clean (0001) facet of Ru, reaction Ru(EtCp)(NC4H4) → Ru(EtCp)* + NC4H4* (Ru(EtCp)(NC4H4) = (ethylcyclopentadienyl)(pyrrolyl)ruthenium) at a full inhibitor layer of acetylacetone (enol) (bound by Hacac → C5H7O2* + ½ H2; 2.5 per nm²), less one molecule per cell,, surface cell area 1.57 nm², p = 10 Pa by transition-state theory on r2SCAN+rVV10 (remark: not checked against measurements; the inhibitors move aside, over an unknown barrier; with estimated vibrations) -> Arrhenius activation energy of the reaction from the adsorbed state at 250 °C 0.62 eV, lg(A/s⁻¹) for the forward reaction of the adsorbed reactant, T = 250 °C 13.1, log10 of the rate constant from the adsorbed state in s⁻¹ at 250 °C 7.1, log10 kr (reverse reaction, kr in s⁻¹) at 250 °C 7.3, log10(forward TOF / s⁻¹) at 250 °C, without the back reaction 4.2
HfZrO₄ (space group Pc), pair made of F replacing O and N replacing O, chemically ordered alloy, most stable configuration at every charge state by HSE06 (remark: the supercell may bias an open shell's anisotropy; not checked against measurements) -> dΔE_f/dε for (001) in-plane biaxial strain (positive in tension), q = -1, εF = 0 at the VBM -44 meV/%, strain coefficient of the formation energy for uniaxial stress along [100], tension positive, charge state q = -1, EF = VBM 29 meV/%
amorphous In-Ga-Zn oxide (In:Ga:Zn = 1:2:1), O atom (neighbours Ga at 1.85 Å (which has 4 O), Ga at 1.87 Å (4 O), Zn at 1.99 Å (3 O); 2.55 Å from the defect) at an O vacancy (charge 0; the missing O was bonded to 1 In, 2 Ga and 1 Zn; nearest metals In at 1.4 Å, Ga at 1.8 Å, Zn at 2.5 Å, Ga at 2.5 Å and Ga at 3.5 Å), 1 eV broadening, energy scale calibrated to ZnO's measured peak by LAK with a full core hole on r2SCAN geometries (remark: not checked against measurements; a learned potential made the glass) -> cross section at the 1st of 2 maxima in the O K-edge NEXAFS spectrum 1.08 Mb, oxygen K-edge photoabsorption cross section at peak 2 of 2 0.47 Mb
an O vacancy near the interface of amorphous Al2O3 on bixbyite In2O3(001), 0.0 Å into the bixbyite In2O3 from interface 1, at a site bonded to 1 Al + 2 In, Fermi level at the VBM of bixbyite In2O3, against O2 molecules by r²SCAN (remark: one site in one model; not converged with the cell's size; not checked against measurements) -> ΔEf, charge state +2 1.50 eV, ΔEf, charge state 0 4.46 eV
gaseous Ga(CH2SiMe3)Cl2, name: dichloro(trimethylsilylmethyl)gallium by PBE0-D3(BJ)//ωB97X-D3(BJ) (remark: not checked against measurements) -> AIE 9.23 eV, EA_adiab 1.24 eV, anion VDE 2.37 eV
an extra Co atom in hydrogenated amorphous silicon nitride (SiN:H) with 20% H, charge +1, mean over cells by r2SCAN+rVV10 on r2SCAN geometries (remark: not checked against measurements; the glass is a bond-switching model) -> overall barrier to travel 10 Å from the most stable position 1.62 eV
the CsCl-type NiAl(110) / 6.9 Cl atoms per nm² / CsCl-type NiAl(110) junction, listed from the bottom up, close-packed rows parallel by RPBE (remark: the same calculation in r2SCAN missed its lab check; an idealized interface; a small or negative work is unsure) -> separation energy per unit area at the weakest plane -0.03 J m⁻²
a single Mo adatom at a B step (with a triangular microfacet) of Pt(111) by transition-state theory on RPBE with PBEsol's prefactor (remark: the same calculation in r2SCAN+rVV10 missed its lab check on barriers; the adatom is metastable, as it's lower once it enters or rearranges the surface) -> per-path rate constant for hopping along the foot of the step at 25 °C 9800 s⁻¹, per-path rate constant for hopping along the foot of the step at 100 °C 480000 s⁻¹, per-path rate constant for hopping along the foot of the step at 250 °C 4.1e+07 s⁻¹, per-path rate constant for hopping along the foot of the step at 400 °C 4.9e+08 s⁻¹
clean Si(001)-2x1 with its in-plane lattice constant changed by −1.5%, reaction Pb (adatom) + Si (top layer) → Pb (top layer) + Si (adatom) (an adatom's exchange into the top layer), slab model with a 2.29 nm² lateral cell by r2SCAN+rVV10 (remark: not checked against measurements) -> reaction energy ΔE 0.37 eV
bare α-Al₂O₃(0001) slab, band of the antisymmetric deformation of CH3 bonded to N (mixed with the antisymmetric deformation of CH3 bonded to Si; 4 modes per cell) at the reacting site after the step SiMe3(NMe2) → SiMe3* + NMe2*, computational cell 1.4 nm² in area by PBEsol (remark: such values missed their lab check in r2SCAN+rVV10; the product may have lower forms) -> harmonic freq. (intensity-weighted avg.) 1413 cm^-1
OH-terminated amorphous Ta₂O₅ (4.7 OH nm⁻²), reaction [C2H5O]* + Ru(EtCp)2 → EtCp* + [C2H5O]Ru(EtCp) (Ru(EtCp)2 = bis(ethylcyclopentadienyl)ruthenium) at a full inhibitor layer of ethanol (bound by EtOH + OH* → C2H5O* + H2O; 4.7 per nm²), surface cell area 1.27 nm², p = 10 Pa by transition-state theory on rev-vdW-DF2//r2SCAN+rVV10 (remark: not checked against measurements; from a constrained structure, not a true saddle; one patch of a glass that a learned potential made; the products lie above the transition state; the slab has a lower form; with estimated vibrations) -> Arrhenius activation energy of the reaction from the adsorbed state at 250 °C 2.90 eV, log10 of the rate constant from the adsorbed state in s⁻¹ at 250 °C -15.9, base-10 logarithm of the reactive sticking coefficient, 250 °C -29.9
gaseous ZrCl2(OiPr)⁻, singlet, anion of: dichloro(isopropoxo)zirconium by ωB97X-D3(BJ) -> distance between the central Zr atom and a coordinating Cl atom 2.413 angstrom, Zr–O interatomic distance 1.926 angstrom, bond angle ∠(Cl–Zr–Cl) 127 degrees, smallest ∠(Cl–Zr–O) 116 degrees, maximum bond angle θ(Cl-Zr-O) 117 degrees
gaseous MeCp⁻, anion of: methylcyclopentadienyl radical by ωB97M-V//ωB97X-D3(BJ) -> GS spin multiplicity 1
the reaction SiI4* → SiI3* + I* on Ni-terminated δ-Ni2Si(100) (axes b < a < c) by harmonic transition-state theory on optB88-vdW//rev-vdW-DF2 (remark: the same calculation in rev-vdW-DF2 missed its lab check on barriers; the saddle has no imaginary mode on a rigid slab; the barrier may be too low, as DFT didn't follow the whole path; it probably has a faster way to split; the saddle is mainly another motion than the bond's breaking) -> decadic logarithm of the forward rate coefficient in s⁻¹ at 200 °C 12.3, decadic logarithm of the forward rate coefficient in s⁻¹ at 300 °C 12.3, decadic logarithm of the forward rate coefficient in s⁻¹ at 400 °C 12.3, 300 °C reverse rate constant per site at unit coverages, log10(k/s⁻¹) -5.1, log10 of the fraction of gas-phase collisions with the surface that lead to reaction at 300 °C 0.0
amorphous 3:1:2 indium-gallium-zinc oxide, O atom (bonded to 2 In and 2 Zn; 2.97 Å from the defect) at interstitial H (charge +1; as a hydroxyl; nearest metals Zn at 2.3 Å, Zn at 2.3 Å, In at 2.6 Å, In at 2.9 Å and In at 3.0 Å) by r²SCAN (remark: not checked against measurements; a learned potential made the glass; without the cell's charged background, about 0.2 eV higher per unit of positive charge; with the core hole its sign may differ) -> ΔEB(O 1s, initial state) with respect to the pristine-film O average 0.20 eV, initial-state O 1s core-level binding energy shift relative to the same atom in the defect-free structure 0.23 eV
gas-phase dissociation Mg(vinyl)2 → Mg(vinyl) + C2H3 by CCSD(T)//ωB97X-D3(BJ) (remark: not checked against measurements) -> ΔE_diss(0 K) 3.12 eV
S atom loss from gaseous CS₂ to form CS by B2GP-PLYP-D3(BJ)//ωB97X-D3(BJ) (remark: not checked against measurements) -> ΔE_diss(0 K) 4.68 eV
pair of neutral B and Ag atoms in vacuum, lowest-energy state found, separate α and β spatial orbitals by scalar-relativistic r2SCAN -> N↑ − N↓ at 0.125 Å separation 2, N↑ − N↓ at 0.15 Å separation 2, N↑ − N↓ at 0.2 Å separation 2, N↑ − N↓ at 0.25 Å separation 2, N↑ − N↓ at 0.3 Å separation 2, N↑ − N↓ at 0.35 Å separation 2
amorphous carbon-doped silicon oxide (SiCOH) with a methyl/Si molar ratio of one third (represented by Si₃₀C₁₀O₅₅H₃₀), one CO2 molecule, lowest-energy interstitial site of one cell, centre 3.04 Å from the nearest pristine host atom, shortest contact with the host O···H 2.82 Å, static configuration by r2SCAN+rVV10 (remark: the glass is a bond-switching model) -> q_Bader(molecule) -0.02 e, maximum bond length in the molecule 1.169 angstrom, greatest distance moved by any atom of the glass 0.13 angstrom, glass strain energy 0.01 eV
InGaZnO4 (space group P2/m), Rh on Ga's site, Ga and Zn ordered in rows, charge +1, spin 1/2, about Cs symmetry, nucleus: Ga with 4 O at 1.88 to 1.91 Å, 3.15 Å from the atom with the most spin by r2SCAN on HSE06 geometries (remark: the isotropic part lacks core polarization; in a test radical the isotropic part was over 25% off the all-electron value) -> isotropic hyperfine parameter a(⁶⁹Ga) -12.8 MHz, axial hyperfine coupling constant b of ⁶⁹Ga (with A∥ = a + 2b) 0.29 MHz
Σ21(541)[1̄11] STGB in fcc Ag by RPBE (remark: the same calculation in r2SCAN missed its lab check; may depend on the cell's size) -> EGB 0.390 J m⁻²
amorphous In-Zn oxide (In:Zn = 5:1), O atom (bonded to 4 In; 2.52 Å from the defect) at an O vacancy holding two H (charge 0; as two H on metals; the missing O was bonded to 3 In; nearest metals In at 2.0 Å, In at 2.1 Å, In at 2.3 Å, In at 2.8 Å and In at 3.3 Å) by r²SCAN (remark: not checked against measurements; a learned potential made the glass; with the core hole its sign may differ) -> ΔEB(O 1s, initial state) with respect to the pristine-film O average 0.01 eV, initial-state O 1s core-level binding energy shift relative to the same atom in the defect-free structure 0.11 eV
NO/AlN(101̄0), clean surface, associative (non-dissociative) adsorption at 1.08 nm⁻² by r2SCAN+rVV10 -> shortest bond from adsorbate O to surface Al 1.79 angstrom, min d(N–N) (adsorbate–substrate) 1.46 angstrom, maximum adsorption-induced N–O bond length change 0.235 angstrom
gaseous Mo(NtBu)(NMe2)2⁻, doublet, anion of: (tert-butylimido)bis(dimethylamido)molybdenum by r2SCAN-D4//ωB97X-D3(BJ) -> change in electronic energy from doublet to quartet 0.26 eV